Simulation summary

According to DFT-r2SCAN, Pr3NiGa in Pmc21 has a ΔHf of -0.33 eV per atom.
At the r²SCAN+rVV10 level, Ga3In2As3S3 in Pmm2, No. 25 shows a ΔHf of -0.56 eV per atom.
According to r²SCAN+rVV10, ZnMgS2 in Pna21, No. 33 has a ΔHf of -1.30 eV per atom.
According to DFT-r2SCAN, Ni5K2Si4 in C2/m, No. 12 has a ΔHf of -0.29 eV per atom.